Calculated properties

* tetragonal Ga₂Ir₂CoMnV₂ (P4̄m2, no. 115): r2SCAN energy of formation -0.5 eV/atom
* monoclinic RbSeO₂F (P2₁/m, no. 11): r2SCAN energy of formation -1.7 eV/atom
* monoclinic Hg₃Fr₂I₈ (Cm, no. 8): r2SCAN+rVV10 energy of formation -0.8 eV/atom
* C18H12N2O2 (P-1): r2SCAN+rVV10 energy of formation -0.1 eV/atom
* monoclinic PdBaKF₆ (Cm, no. 8): r2SCAN energy of formation -2.8 eV/atom
* PtAlSn (F-43m): r2SCAN energy of formation -0.7 eV/atom
* C6H4BCl3N2Se (C2/m): r2SCAN+rVV10 energy of formation -0.2 eV/atom
* tetragonal Ce₃SiN₅ (I4/mcm, no. 140): r2SCAN energy of formation -1.6 eV/atom